Computed values

ZnGa2S4 (I-42m); r2SCAN+U, scaled to measurement; r²SCAN+U emission energy E$_{em}$ of Mn²⁺: 2.00 eV
KCaY(PO$_{4}$)$_{2}$ (No. 172), ion: Mn2+; r2SCAN+U, scaled to measurement; r²SCAN+U emission energy E$_{em}$ of Mn²⁺: 2.12 eV
CaSiF₆ (Pn3̄, cubic); r2SCAN+U, scaled to measurement; r²SCAN+U emission energy E$_{em}$ of Mn²⁺: 2.43 eV
SrLaMgTaO$_{6}$ (No. 4); r2SCAN+U, scaled to measurement; r²SCAN+U emission energy E$_{em}$ of Mn²⁺: 1.58 eV
SrCaO2 (I-42d); r2SCAN+U, scaled to measurement; r²SCAN+U emission energy E$_{em}$ of Mn²⁺: 2.56 eV
CaBeF$_{4}$ (No. 141); r2SCAN+U, scaled to measurement; r²SCAN+U emission energy E$_{em}$ of Mn²⁺: 2.62 eV
BaSrF$_{4}$ (No. 123); r2SCAN+U, scaled to measurement; r²SCAN+U emission energy E$_{em}$ of Mn²⁺: 2.37 eV
MgBeGaF$_{7}$ (No. 198); r2SCAN+U, scaled to measurement; r²SCAN+U emission energy E$_{em}$ of Mn²⁺: 2.50 eV
SrMgB$_{2}$O$_{5}$ (No. 4); r2SCAN+U, scaled to measurement; r²SCAN+U emission energy E$_{em}$ of Mn²⁺: 1.88 eV
SrLaZnTaO$_{6}$ (No. 7); r2SCAN+U, scaled to measurement; r²SCAN+U emission energy E$_{em}$ of Mn²⁺: 1.64 eV
Cs2MgSiS4 (P2/c); r2SCAN+U, scaled to measurement; r²SCAN+U emission energy E$_{em}$ of Mn²⁺: 1.70 eV
Zn$_{4}$Se$_{3}$S (No. 160); r2SCAN+U, scaled to measurement; r²SCAN+U emission energy E$_{em}$ of Mn²⁺: 2.25 eV
Ag$_{2}$ZnCl$_{4}$ (No. 62); r2SCAN+U, scaled to measurement; r²SCAN+U emission energy E$_{em}$ of Mn²⁺: 2.38 eV
SrSO$_{4}$ (No. 88), ion: Mn2+, site: Sr; r2SCAN+U, scaled to measurement; r²SCAN+U emission energy E$_{em}$ of Mn²⁺: 2.30 eV
ZnSiO$_{3}$ (No. 67); r2SCAN+U, scaled to measurement; r²SCAN+U emission energy E$_{em}$ of Mn²⁺: 2.04 eV
MgZnGaS3Cl (P21/m); r2SCAN+U, scaled to measurement; r²SCAN+U emission energy E$_{em}$ of Mn²⁺: 1.81 eV